Computed values

HfNbN2 (space group Pmmn, #59) | r²SCAN | density of states within about 0.2 eV of the Fermi level 0.278 states/eV per atom
SnPtS4 (space group P-3m1, #164), (0001) biaxial strain, ε = +2.25% | PBE0 | computed band gap 1.7 eV
GaBP2 (space group P-4m2, #115) | GW (G0W0@PBE) | computed band gap 1.1 eV
AgSbTeSe (space group R3m) | PET-OMAD-S (machine-learned potential) | shear modulus (Hill average) 20.56 GPa | Young's modulus (Hill average) 55.48 GPa | elastic constant C11 95.23 GPa | elastic constant C12 47.24 GPa | elastic constant C13 50.75 GPa | elastic constant C33 70.01 GPa
B4NP2As (space group Amm2) | PET-OMat-S (machine-learned potential) | volume 11 Å³ per atom
CuAsPCl (space group P3m1), on the lattice of CuSbPCl | PBE+D3(BJ) | computed band gap 0.3 eV
CdZrH6 (space group R-3m, #166) | PBEsol | lattice constant a 3.366 Å | density 5.904 g/cm³
Bi2O3 (bismuth oxide) (space group R-3c, #167) | HSE03 | computed band gap 3.0 eV [observed: Bi2O3 (β): band gap = 2.75 eV (powder, particles about 150 nm)]
ordered AlAs0.5Sb0.5 (space group R3m, #160), shear strain of +4.5% between the [1-100] and [0001] directions | rSCAN | computed smallest direct gap 0.931 eV
InGa3Al2N6 (space group Cm, #8), -1% axial strain in the [010] direction | PBEsol (remark: doubtful) | hole mass (harmonic mean over directions) 0.589 m_e
Cu2AgF4 (space group Cmmm, #65) | PBEsol | net magnetic moment 0.1 μB per atom
Hf2N2O (space group C2/m) | HSEsol | computed band gap 3.0 eV
GeSi2C3 (space group P3m1, #156) | PBE | mean electron effective mass 0.37 electron masses
MoTaTe4 (space group P-6m2) | rVV10 (remark: without LO-TO splitting) | highest zone-center phonon frequency 260 cm⁻¹
MnGaGe (space group P4/nmm, #129), (100) biaxial strain, ε = +1% | LDA | net magnetic moment 0.8 μB per atom [observed: unstrained MnGaGe (Cu2Sb type, P4/nmm): saturation moment per atom = 0.553 μB]
Sn3GeSi2N8 (space group Pm, #6), (001) biaxial strain, ε = +1% | PBE | longest distance from Si to its first shell of neighbours 1.860 Å | strain normal to the (001) plane -0.771 %